{"formula": "SiO2(101) (α-cristobalite, 4.9 single silanols/nm²)", "case": "reaction OH* + EtOH → OEt* + H2O (surface group's replacement), 1.63 nm² cell", "xc": "transition-state theory on HSE06-D3(BJ)//r2SCAN+rVV10 with a CCSD(T) cluster correction", "remark": "not checked against measurements", "log10 of the rate constant of crossing the barrier in s⁻¹ (from the adsorbed state, 300 °C)": -1.3, "log10 of the rate constant of crossing the barrier in s⁻¹ (from the adsorbed state, 400 °C)": 0.7}